Simulation summary

| Compound | System | Method | Remark | Result |
|---|---|---|---|---|
| gas-phase reaction ZnMe(nPr) → ZnHMe + propene | - | PBE0-D3(BJ) | not checked against measurements | HTS − H_reactants at 298 K, single step 179.3 kJ mol⁻¹; one-step entropy change on activation at 298 K and 1 bar -6 J/(mol K) |
| dissociative ionization of gas-phase HfCl3I by electron impact to give HfCl3⁺ + I + 2e⁻ | - | B2GP-PLYP-D3(BJ)//ωB97X-D3(BJ) | not checked against measurements | thermochemical threshold at 0 K 11.59 eV |
| polar o-ZrO2 with 3.12% of the cations replaced by Sr and 1.56% of the O sites left vacant as compensation | (001) film at 0% biaxial strain, one quasi-random Zr31SrO63 cell | r2SCAN+rVV10 | - | effective CN of Sr 6.3; mean bond length around Sr 2.444 Å; effective CN of Zr 6.6; mean bond length around Zr 2.143 Å; effective CN of O 3.3; mean bond length around O 2.144 Å |
| an N dangling bond (backed by three Ga) near the interface of Al2O3 on GaN(0001) | 1.1 Å into the GaN from interface 2, the N face, (000-1), of GaN against Al2O3, total charge +1, reaction: among the atoms of N-H + H on an anion, a step that breaks N-H, Al-O, Al-O, Al-O and O-H and forms N-H, Al-O, O-Al, Al-O and O-H | DFT-r2SCAN | one path at one site in one model; a more direct path may be much lower; not checked against measurements | forward activation energy 0.87 eV; reverse reaction barrier 1.14 eV |
| clean TiN(100) surface | HfCl4 adsorbed on a full inhibitor layer of trimethoxy(propyl)silane (bound by Si(nPr)(OMe)3 → SiC5H13O2* + CH3O*; 1.7 per nm²), 1.78 nm² cell | rev-vdW-DF2//r2SCAN+rVV10 | not checked against measurements; its electronic state is in doubt | molecular ΔE_ads (negative for binding) -0.47 eV |
| thermal ALD of RhAl on Al/Rh-terminated RhAl(110) using RhCl3 and then Al(C2H5)3 | doses: 10 Pa for 2 s then 100 Pa for 10 s, with 5 s purges | a mean-field microkinetic model on optB88-vdW//rev-vdW-DF2 (worse than guessing on published processes) | this model missed its lab check; growth from the precursor alone may be false; saturation is unsure, as dense layers rebuild the surface; self-limited growth, off the film's composition, with solid C favoured | net Al loading per cycle at T = 200 °C 0.62 atoms/nm²; net Rh loading per cycle at T = 200 °C 4.9 atoms/nm² |
| interstitial O near the interface of amorphous HfO2 on amorphous InGaZn4O7 | 7.1 Å into the amorphous InGaZn4O7 from interface 1, bonded to 1 In + 1 O + 1 Zn at charge 0, bonded to 1 Ga + 1 In + 1 Zn at charge -2 | DFT-HSE06 | one site in one model; the defect moves or rebonds away from this site | net spin magnetic moment in charge state -1 1 μ_B; O–Ga bond length, the shortest bond of the O atom, in charge state -1 1.902 Å; intrinsic atomic orbital (IAO) partial charge of O in charge state -1 -0.98 e; largest Hirshfeld-projected spin on any one atom, an O atom, charge state -1 0.73 μ_B |
| amorphous SiO2 with 1.4 free OH per nm² | etch step (*O)3Si(OH) + HF(g) + HF(g) → (*O)2SiF(OH) + *OH + HF(g) (HF breaking the Si-O back bond, with a second HF as the proton's relay), at the Si that starts bonded to O at 1.62, O at 1.63, O at 1.65 and O at 1.66 Å, whose 1.66 Å bond breaks, 1.45 nm² cell | RPBE//r2SCAN+rVV10 | not checked against measurements; a lower adsorbed state, with the proton already passed, may exist; one patch of a glass that a learned potential made; one site of one small amorphous model; the surface is metastable, as it has a lower form | co-adsorption energy of the two reactant molecules (negative if bound) -0.54 eV |